DFT results

indium arsenide(001) surface (Pa-3), 3.8 Å thick film by HSE03 => theoretical minimum direct band gap 2.345 eV; vs experiment: bulk InAs (F-43m): band gap 0.35 eV (300 K)